r²SCAN+rVV10 run on bare Ge(100), with buckled dimers (p(2×2)), surface Ge atom (bonded to 2 Ge, and to N of the adsorbate; 0.2 Å above the adsorbate-free surface's top heavy atom) beside reacted NH (inserted into a surface Ge-Ge bond), coverage 0.78 per nm² (remark: other products may be lower) finished: length of the shortest germanium–germanium bond = 2.54 angstrom, maximum Ge–Ge bond length = 2.59 angstrom, d(Ge–N_ads) = 1.95 angstrom
DFT (PBEsol) run on α-cristobalite SiO2(101) with 4.9 single silanols per nm², band of the bend of OH bonded to Ge (one mode per cell) at the reacting site before the step Ge-O-H* + Hf(NMe2)4 → Ge-O-Hf(NMe2)3* + HNMe2 (earlier: GeCl4 binds at O-H and loses Cl as HCl, then H2O replaces the grafted group's Cl with OH, releasing HCl (three times)), 1.6 nm² cell (remark: not checked against measurements) finished: IR intensity per cell from the dynamic dipole normal to the surface = 3.9 km/mol
dielectric-dependent r²SCAN hybrid on r²SCAN geometries run on Si (space group Fd-3m), Zn on Si's site at the Lomer edge dislocation, Burgers vector 1/2⟨110⟩, line along ⟨110⟩, glide plane (001), core structure: 5/7 ring, one defect per 15.4 Å of line (remark: the same calculation in r2SCAN missed its lab check; may be much too strong, as the cell's other dislocations add to the shear; the crystal between the cell's cores is strongly sheared) finished: dislocation binding energy with the Fermi level at the middle of the band gap, positive if attractive, defect charge -1 in the bulk and -2 at the dislocation core = 1.21 eV
DD-PBE0 on HSE06 geometries run on HfO2 (space group Pca21), Si on Hf's site next to Ta on Hf's site, charge -2, spin 1/2, about C1 symmetry, nucleus: Ta with 7 O at 1.99 to 2.34 Å, part of the defect and with the most spin (remark: the electron may be partly the host's own) finished: atomic spin population (Voronoi partitioning) = 0.708 electrons
DFT (PBEsol) run on wurtzite Al0.67Sc0.33N in which Si replaces 2.08% of the cations and C replaces 2.08% of the anions, stress-free, one Al31Sc16SiCN47 SQS, homogeneous ferroelectric reversal along the path through the layered-hexagonal nonpolar reference (remark: the same calculation in r2SCAN+rVV10 missed its lab check; real films switch at far lower fields) finished: theoretical intrinsic coercivity from the steepest slope of the polarization-reversal path, forward = 9.5 MV/cm, ideal coercive field from the steepest point of the switching energy profile, backward = 9.9 MV/cm
rev-vdW-DF2 run on interstitial O in the subsurface region of the Si-terminated h-MoSi2(10-11) surface, most favorable subsurface site in the 2.15–4.3 Å depth range for the most weakly adsorbed atom at a coverage of 9.8 O atoms per nm² (7 per supercell), the rest left on the surface (remark: the layer reconstructs the surface, and other reconstructions may be lower) finished: maximum host displacement Δr_max due to all O atoms in the cell = 1.63 angstrom, total host strain energy E_strain from all O atoms in the cell = 5.24 eV
HSE06 hybrid DFT run on O vacancy near the interface of HfO2/SiO2 on the Si(001) substrate, 2.3 Å into the amorphous SiO2 from interface 3, the second interface of SiO2 with HfO2, at a site bonded to 2 Si, Fermi level at the VBM of Si, against O2 molecules (remark: one site in one model; includes a wider rearrangement of the stack; not converged with the cell's size; not checked against measurements) finished: formation energy of the +2 charge state = 5.68 eV
r²SCAN-D4//ωB97X-D3(BJ) run on protolytic elimination of CH4 from BF(CH3)2 + HF to form BF2CH3 in the gas phase (remark: the same calculation in ωB97M-V missed its lab check on activation energies) finished: enthalpy barrier at 298 K with respect to the free reactants on the singlet potential energy surface = 68.1 kJ mol⁻¹
r²SCAN+rVV10 run on free-standing Hf0.5Zr0.5O2 slab (parent phase: monoclinic P21/c, orientation: (-111), cation layers: 6), Hf and Zr in alternate planes, 2×1 cell, bare, doped with 1 Si for Hf per 88 Å² cell, dopants in the outermost cation layer (remark: this method missed its lab check) finished: E_seg(Si) relative to a mid-film site (negative means segregation is preferred) = -1.315 eV per Si
r2SCAN meta-GGA run on C-type scandium(III) oxide, H–vacancy defect pair (H(i)–V(O)), net charge +1 e (remark: such values missed their lab check; the H fills the vacancy) finished: O 1s core-electron binding energy shift ΔCEBE referenced to defect-free bulk (initial-state model, mean of 2 atoms at a distance of 4.2 Å from the defect centre) = 0.36 eV
r²SCAN on HSE06 geometries run on monoclinic zirconium oxide, Nb–C defect pair (Nb(Zr)–C(O)), charge -2, spin 1/2, on the O site with 4 Zr at a mean 2.21 Å, about C1 symmetry, nucleus: Nb with 1 C at 2.02 Å and 6 O at 2.10 to 2.33 Å, part of the defect and with the most spin (remark: transition-metal guests' couplings missed their lab check; the orbital term is left out, and may be large; in a test radical the isotropic part was over 25% off the all-electron value) finished: dipolar ⁹³Nb hyperfine coupling T (A∥ = A_iso + 2T) = -75.4 MHz
r2SCAN meta-GGA run on HfC (space group Fm-3m), Si migration by the vacancy mechanism, on C's site, paired with a vacancy of C (remark: not checked against measurements) finished: solute–vacancy binding enthalpy at 0 K (positive when the pair is bound) = 0.13 eV
r²SCAN molecular dynamics run on indium(III) phosphide (InP) (space group F-43m), P PKA, struck atom bonded to 4 In, 17.2 eV transferred, single event, 144 atoms per cell, 0 K, initial momentum ~3° off [110] and 33° off the direction to a bonded atom, P lying 4.2 Å downrange at a lateral offset of 0.2 Å finished: final N_vac(In) = 0.00, final N_vac(P) = 1, final N_int + N_off-site + N_antisite = 2, number of replacement atoms (excluding antisites) = 0.00, distance between the initial and final positions of the primary knock-on atom (PKA) = 5.3 angstrom
r2SCAN meta-GGA run on beta-trisilicon tetranitride, vacancy–Ti defect pair (V(N)–Ti(Si)), N sublattice position coordinated by 3 Si atoms, mean separation 1.74 Å, total spin magnetization 0 μB (charge state -1), 1 μB (charge state -2), metastable state of the -1 defect (remark: such values missed their lab check) finished: ΔE_rel at q = -1, initial geometry q = -2 = 0.61 eV, dimensionless Huang–Rhys coupling constant S for the defect relaxing in charge state -1 from its charge -2 geometry = 8.1, effective phonon frequency ħΩ for charge state -1 in the -1/-2 configuration coordinate diagram = 61 meV, ΔE_rel at q = -2, initial geometry q = -1 = 0.59 eV, dimensionless Huang–Rhys coupling constant S for the defect relaxing in charge state -2 from its charge -1 geometry = 8.1, effective phonon frequency ħΩ for charge state -2 in the -1/-2 configuration coordinate diagram = 59 meV
HSE06 ΔSCF on r²SCAN geometries run on amorphous In-Zn oxide (In:Zn = 2:1), In atom (with a share of the trapped electrons; neighbours O at 2.08, 2.18, 2.24 and 2.50 Å; nearest metal In at 2.88 Å; 1.33 Å from the defect) at an O vacancy (charge 0; the missing O was bonded to 3 In; nearest metals In at 1.3 Å, In at 1.7 Å, In at 3.4 Å, Zn at 3.5 Å and In at 3.5 Å) (remark: not checked against measurements; a learned potential made the glass; the structure isn't a minimum in HSE06; it may ionize in a larger cell; includes a lasting rearrangement of the glass) finished: In 3d binding energy relative to the average for indium in the defect-free film = -0.90 eV
DD-PBE0 on HSE06 geometries run on Si2N2O (space group Cmc21), Al on Si's site next to Al on Si's site, charge 0, spin 1, about C1 symmetry, nucleus: Si with 1 O at 1.61 Å and 3 N at 1.70 to 1.76 Å, 4.35 Å from the atom with the most spin (remark: the isotropic part lacks core polarization) finished: isotropic HFCC of ²⁹Si = 13.2 MHz, anisotropic part b of the silicon-29 hyperfine interaction (where A∥ = a + 2b) = -0.11 MHz